Calculated properties

[r2SCAN+rVV10] Na3Ba3Sb2As [No. 189]: energy of formation = -1.06 eV/atom
[r²SCAN] La4Ni3Ge12 [Pmm2]: energy of formation = -0.59 eV/atom
[r2SCAN+rVV10] Cs2BaCd2S4 [No. 12]: energy of formation = -1.41 eV/atom
[r²SCAN] TiNi3Al2 [No. 164]: energy of formation = -0.64 eV/atom